DFT results

α-Al2O3, substitutional P on the Al site, charge -1, spin 1/2, about C3 symmetry, nucleus: Al with 6 O at 1.79 to 2.06 Å, 2.96 Å from the atom with the most spin, mean of 3 alike by DD-PBE0 on HSE06 geometries (remark: the isotropic part lacks core polarization) -> isotropic ²⁷Al hyperfine coupling a 2.89 MHz, axial ²⁷Al hyperfine coupling b (A∥ = a + 2b) 0.62 MHz
wurtzite AlN (space group P63mc), Ge on Al's site, charge 0, spin 1/2, about Cs symmetry, nucleus: Al with 4 N at 1.89 to 1.90 Å, 5.22 Å from the atom with the most spin, mean of 2 alike by r2SCAN on HSE06 geometries (remark: this charge is never the stable one; the isotropic part lacks core polarization) -> isotropic ²⁷Al hyperfine coupling a 11.0 MHz, axial ²⁷Al hyperfine coupling b (A∥ = a + 2b) 0.40 MHz